Q: What does DFT (r2SCAN) give for N at the Σ9 (114)[1-10] symmetric tilt grain boundary in bcc W (interstitial, 1.17 solute atoms per nm²)?
A: The smallest distance between an nitrogen atom and any tungsten atom is 2.04 Å, the net Bader charge of the N solute atom is -1.55 e and the GB expansion along the plane normal, referenced to the clean GB is 0.06 Å.